WRePt₂ (Pmm2) by r²SCAN => B0 334 GPa
Tl₃LuAlCl₁₅ (C222₁) by r²SCAN => enthalpy of formation -1.37 eV per atom
Lu₈Nb₈O₃₁ (P1) by r²SCAN => electronic contribution to the dielectric constant from r2SCAN 5.05
LaBi₂ (Cmce) by r2SCAN+rVV10 => net magnetization 0.00 Bohr magnetons per atom
KBa4GeSe4 (P-42m) by r²SCAN => enthalpy of formation -1.92 eV per atom
TcCu₄₉Ge₆ (Pmm2) by r²SCAN => enthalpy of formation 0.02 eV per atom
Cu16Cd7PtSi8Te8S24 (Cm), (001) surface by r²SCAN (remark: may be polar) => surface formation energy 0.42 J m-2
Mg₅Ta₄O₁₅ (P1) by r²SCAN => modulus of rigidity 83 GPa, Young's modulus of elasticity 210 GPa
CuAl₄P₇ (I4₁/a) by r2SCAN+rVV10 => net magnetization 0.00 Bohr magnetons per atom
Ba₆Ru₃O₁₄ (P3) by r²SCAN => elongation ratio of the Wulff shape 1, flatness of the Wulff polyhedron 1.06, percentage of total facet area from the dominant form in the equilibrium morphology 50 %, ⟨γ⟩_Wulff 0.42 J m-2, energy of formation of a 5 nm nanocrystal -2.072 eV per atom, Wulff shape sphericity Ψ 0.91
KLiZnGeP₄ (I-4) by r2SCAN+rVV10, for its lowest face => specific surface energy 0.42 J m-2
Ti₇WSnO(010) surface (C222₁) by r²SCAN => work function Φ 4.13 eV
Hf₃Ta₂Si₃(0001) surface (P6₃/mcm) by r²SCAN => surface formation energy 2.37 J m-2
Sn₃GeO₈ (Cmmm) by r²SCAN => cell volume per atom 11.4 Å3/atom
Li₆TaSb₁₇O₄₈ (P1) by HSE => enthalpy of formation -1.57 eV per atom
4H-indium arsenide by r2SCAN+rVV10 => modulus of rigidity 28 GPa, Young's modulus of elasticity 73 GPa [experiment: InAs (F-43m): Young's modulus = 76 GPa (polycrystal); InAs (zincblende, F-43m): shear modulus = 31.4 GPa (isotropic polycrystal average)]